First-principles data

ordered CdSe<sub>0.75</sub>Te<sub>0.25</sub> [No. 160]; DFT-PBEsol (remark: without LO-TO splitting); highest Γ-point phonon frequency: 192 cm⁻¹
LaZn<sub>2</sub>AlGe (lanthanum zinc aluminum germanide) [No. 44]; rSCAN; D(E) averaged from about 0.2 eV below to about 0.2 eV above E<sub>F</sub>: 0.319 states/eV per atom
intermetallic InYSn<sub>2</sub> [No. 123]; PET-MAD-S 1.6 (machine-learned potential); formation enthalpy: -0.5 eV per atom
Hf2TiMnAl3 [P6mm]; PBEsol+DMFT; largest screened d-shell local moment in the paramagnetic phase: 2.023 Bohr magnetons; largest instantaneous d-shell magnetic moment: 2.767 Bohr magnetons
ScPdCoIn [F-43m]; PET-OMat-S (machine-learned potential); atomic volume: 17 Å³ per atom
ordered Mg<sub>0.25</sub>Zn<sub>0.75</sub>Se [No. 156], same cell size and shape as MgZn<sub>3</sub>S<sub>4</sub>; DFT (r2SCAN); calculated band gap E<sub>g</sub>: 2.7 eV
Sn<sub>2</sub>Nb<sub>2</sub>O<sub>7</sub> (tin niobium oxide) [No. 12]; DFT (r2SCAN); lattice parameter a: 8.043 Å; unit-cell parameter b: 7.209 Å; c: 5.434 Å; crystallographic density D<sub>x</sub>: 5.655 g/cc; average distance from each atom to its closest neighbor: 1.928 Å; β (conventional cell): 93.94 deg
chalcopyrite AgInTe<sub>2</sub>, (100) in-plane biaxial strain of -1.6%; MACE-MPA-0 (machine-learned potential); elastic strain energy: 1.753 meV/atom; average in-plane stress (tensile positive): -0.507 GPa
monoclinic Zn3STeSe [Cc]; DFT (r2SCAN); formation enthalpy: -0.8 eV per atom
Ba<sub>2</sub>AlSi (barium aluminum silicide) [No. 38]; LAK (remark: doubtful: it includes the strain energy of another functional's geometry); formation enthalpy: -0.3 eV per atom
BaAgSi (barium silver silicide) [No. 194]; PET-OMat-S (machine-learned potential); atomic volume: 29 Å³ per atom
Al<sub>7</sub>P<sub>2</sub>As<sub>3</sub>Sb<sub>2</sub> [No. 160], (10-10) in-plane biaxial strain of +3%; hybrid DFT (HSE06); calculated minimum direct band gap: 0.863 eV; elastic strain energy: 19.19 meV/atom; average in-plane stress (tensile positive): 4.142 GPa
TiS<sub>2</sub> (titanium sulfide) [No. 87]; HISS; calculated minimum direct band gap: 1.436 eV
InBi<sub>2</sub>O<sub>4</sub>Br [No. 123]; hybrid DFT (HSE06); formation enthalpy: -1.3 eV per atom
zinc-blende BeS [F-43m], +2% biaxial strain in the (110) plane; PET-OMat-S (machine-learned potential); atomic volume: 15 Å³ per atom
Y<sub>2</sub>SnSe<sub>4</sub> (yttrium tin selenide) [No. 12]; hybrid DFT (HSE06); calculated band gap E<sub>g</sub>: 1.3 eV
monoclinic AgSeO3 [P2_1/m]; HISS (remark: without LO-TO splitting); highest Γ-point phonon frequency: 910 cm⁻¹
Gd<sub>3</sub>CuO<sub>6</sub> (gadolinium copper oxide) [No. 2]; DFT (r2SCAN); magnetic moment: 2.1 μ_B/atom
intermetallic Pt<sub>5</sub>Au [No. 123], at p = 10 GPa; PET-OMAD-S (machine-learned potential); atomic volume: 15 Å³ per atom
W<sub>2</sub>N (tungsten nitride) [No. 166], at p = 8 GPa; WC; atomic volume: 12 Å³ per atom
Al2TaC3 [P-3m1], -1% biaxial strain in the (10-10) plane; DFT-PBEsol; lowest zone-centre optic mode frequency (negative when imaginary): 84.39 cm⁻¹
ordered Sr<sub>0.5</sub>Ca<sub>0.5</sub>PbTe<sub>0.5</sub>Se<sub>1.5</sub> [No. 6]; DFT (r2SCAN); direction-averaged hole mass m<sub>h</sub> (harmonic mean): 0.340 m_0; maximum zone-centre vibrational frequency of the computational cell: 186.2 cm⁻¹
Sr<sub>2</sub>MoO<sub>5</sub> (strontium molybdenum oxide) [No. 5], at p = 6 GPa; HSE06+BSE; lowest direct exciton binding energy: 2.028 eV; excitation energy of the lowest-lying bright excitonic state: 3.139 eV; refractive index at λ = 589 nm from the Bethe–Salpeter equation: 1.978
intermetallic MoAg [No. 11]; EAM (force field) (remark: doubtful; without LO-TO splitting); highest Γ-point phonon frequency: 190 cm⁻¹